{"formula": "BiTiSiO₅", "sg": "P1̄", "xc": "r2SCAN+U+rVV10", "density [g/cm³]": 5.49, "energy above competing phases [meV/atom]": 74}
{"formula": "YTi₃N₅ (yttrium titanium nitride)", "sg": "P6₃/mmc", "xc": "DFT (r2SCAN)", "density [g/cm³]": 4.89, "energy above competing phases [meV/atom]": 216, "cohesive energy [eV/atom]": 6.25}
{"formula": "Ca-La-Mn-Bi compound Ca₃LaMnBi₅", "sg": "P4mm", "xc": "DFT (r2SCAN)", "density [g/cm³]": 7.28, "energy above competing phases [meV/atom]": 182, "cohesive energy [eV/atom]": 3.15, "states at Fermi level [per eV per atom]": 0.40}
{"formula": "La₂BN₃", "sg": "Cmcm", "xc": "DFT (r2SCAN)", "density [g/cm³]": 6.39, "cohesive energy [eV/atom]": 6.22}
{"formula": "Cu₂Mg₂O₃ (copper magnesium oxide)", "sg": "Pm", "xc": "DFT (r2SCAN)", "density [g/cm³]": 5.28, "energy above competing phases [meV/atom]": 38, "cohesive energy [eV/atom]": 4.70, "states at Fermi level [per eV per atom]": 0.09}
{"formula": "Sn2Ge2Sb5", "sg": "P6/mmm", "xc": "r2SCAN+rVV10", "density [g/cm³]": 7.01, "energy above competing phases [meV/atom]": 244, "cohesive energy [eV/atom]": 2.99, "states at Fermi level [per eV per atom]": 0.54}
{"formula": "TiRu2O7", "sg": "P42/mmc", "xc": "r2SCAN+rVV10", "density [g/cm³]": 4.95, "energy above competing phases [meV/atom]": 123, "cohesive energy [eV/atom]": 5.47}
{"formula": "Mn₂Sc₂O₇ (manganese scandium oxide)", "sg": "Fd3̄m", "xc": "DFT (r2SCAN)", "density [g/cm³]": 4.72, "energy above competing phases [meV/atom]": -25, "cohesive energy [eV/atom]": 6.00}
{"formula": "CuGa₂Si₂N₅", "sg": "Pbcn", "xc": "DFT (r2SCAN)", "density [g/cm³]": 5.00, "energy above competing phases [meV/atom]": 116, "cohesive energy [eV/atom]": 5.03}
{"formula": "Bi₂SiTe₅", "sg": "P1", "xc": "r2SCAN+rVV10", "density [g/cm³]": 6.60, "energy above competing phases [meV/atom]": 18, "cohesive energy [eV/atom]": 3.01}
{"formula": "LiCoN (lithium cobalt nitride)", "sg": "Pnma", "xc": "DFT (r2SCAN)", "density [g/cm³]": 4.39, "energy above competing phases [meV/atom]": 14, "cohesive energy [eV/atom]": 3.95}
{"formula": "VCuSi₂ (vanadium copper silicide)", "sg": "Pmma", "xc": "DFT (r2SCAN)", "density [g/cm³]": 5.65, "energy above competing phases [meV/atom]": 99, "cohesive energy [eV/atom]": 4.73, "states at Fermi level [per eV per atom]": 0.36}
{"formula": "Be₄SiN₄", "sg": "P4̄3m", "xc": "DFT (r2SCAN)", "density [g/cm³]": 3.06, "cohesive energy [eV/atom]": 5.51}
{"formula": "Fe-Rh-Pd compound Fe₄Rh₃Pd", "sg": "Im3̄m", "xc": "DFT (r2SCAN)", "density [g/cm³]": 9.79, "energy above competing phases [meV/atom]": 42, "cohesive energy [eV/atom]": 5.06, "states at Fermi level [per eV per atom]": 0.85}
{"formula": "Cs3SI", "sg": "P4/nmm", "xc": "DFT (r2SCAN)", "density [g/cm³]": 3.92, "energy above competing phases [meV/atom]": 56, "cohesive energy [eV/atom]": 2.65}
{"formula": "Pd₂C (palladium carbide)", "sg": "Pmmn", "xc": "DFT (r2SCAN)", "density [g/cm³]": 9.57, "energy above competing phases [meV/atom]": 84, "cohesive energy [eV/atom]": 5.19, "states at Fermi level [per eV per atom]": 1.11}
{"formula": "Hf-V-Ga compound Hf₂V₃Ga", "sg": "P6₃/mmc", "xc": "DFT (r2SCAN)", "density [g/cm³]": 9.58, "energy above competing phases [meV/atom]": 12, "states at Fermi level [per eV per atom]": 0.91}
{"formula": "CoPd₃Ge₄ (cobalt palladium germanide)", "sg": "Pm", "xc": "DFT (r2SCAN)", "density [g/cm³]": 9.04, "cohesive energy [eV/atom]": 4.39, "states at Fermi level [per eV per atom]": 0.278}
{"formula": "GeIr₂O₅", "sg": "P2₁/c", "xc": "DFT (r2SCAN)", "density [g/cm³]": 10.65, "energy above competing phases [meV/atom]": 96, "cohesive energy [eV/atom]": 5.16, "states at Fermi level [per eV per atom]": 0.38}
{"formula": "Fe2Co", "sg": "P-3m1", "xc": "DFT (r2SCAN)", "density [g/cm³]": 8.24, "energy above competing phases [meV/atom]": 49, "cohesive energy [eV/atom]": 4.80, "states at Fermi level [per eV per atom]": 0.35}
{"formula": "Zn3NiS5", "sg": "Pmn21", "xc": "r2SCAN+rVV10", "density [g/cm³]": 4.19, "energy above competing phases [meV/atom]": 47, "cohesive energy [eV/atom]": 3.57}
{"formula": "HgCd2BeTe4", "sg": "Pmn21", "xc": "r2SCAN+rVV10", "density [g/cm³]": 6.32, "energy above competing phases [meV/atom]": 16, "cohesive energy [eV/atom]": 2.56}
{"formula": "MgTi₄V₇O₁₆ (magnesium titanium vanadium oxide)", "sg": "R3̄m", "xc": "r2SCAN+U", "density [g/cm³]": 4.47, "energy above competing phases [meV/atom]": 3}
{"formula": "Mn-Pd compound MnPd₃", "sg": "P6₃/mmc", "xc": "revTPSS", "density [g/cm³]": 10.75, "states at Fermi level [per eV per atom]": 1.06}